orthorhombic Sn2GeSi5 [Amm2, #38]; DFT-r2SCAN; polycrystalline transverse sound velocity: 3.619 km s⁻¹; Debye characteristic temperature from elastic data: 415.1 K
monoclinic RuOs3P8 [C2/m, #12]; PET-OMat-S (machine-learned potential); polycrystalline transverse sound velocity: 3.902 km s⁻¹; Debye characteristic temperature from elastic data: 523.0 K
AlGa5N6 [P31m]; DFT-PBEsol; polycrystalline transverse sound velocity: 4.381 km s⁻¹; Debye characteristic temperature from elastic data: 647.6 K
orthorhombic Sc2YSb3 [Immm, #71]; MACE-MPA-0 (machine-learned potential); polycrystalline transverse sound velocity: 2.620 km s⁻¹; Debye characteristic temperature from elastic data: 288.4 K